Calculated properties

When HgC4F6 in P-1 is calculated with r2SCAN+D4, the formation energy from the elements is -0.9 eV per atom. When Co₃CrNaS₅ in R3m is calculated with r2SCAN, the formation energy from the elements is -0.8 eV per atom. We ran r2SCAN+D3 on Br in R-3m and found that its formation energy from the elements is 0.5 eV per atom. We ran r2SCAN on Br₅Cs₂NbO in Cmcm and found that its formation energy from the elements is -1.8 eV per atom. We ran r2SCAN+rVV10 on Cs₂I₆Pd in I4/mmm (spin-unpolarized) and found that its formation energy from the elements is -0.9 eV per atom. We ran r2SCAN+rVV10 on Br₉In₃Rb₂ in P-3m1 and found that its formation energy from the elements is -1.2 eV per atom. When BiFS in R-3m is calculated with r2SCAN+D4, the formation energy from the elements is -1.4 eV per atom. We ran PBE on C₃Nb₃Ta₂Te₄ in P3m1 and found that its formation energy from the elements is -0.5 eV per atom. When β-HgI₂O₆ is calculated with r2SCAN+D4, the formation energy from the elements is -0.4 eV per atom. When Br₂Ca₃Cu₂O₄ in I4/mmm is calculated with r2SCAN+rVV10, the formation energy from the elements is -2.2 eV per atom. We ran r2SCAN on C₂CaMgO₆ in R-3c and found that its formation energy from the elements is -2.3 eV per atom. Measurements on it find a formation enthalpy of -2317 kJ/mol (dolomite, 298 K, cation-disordered). We ran PBE on Br₅CsTl₄ in C2/m and found that its formation energy from the elements is -1.1 eV per atom.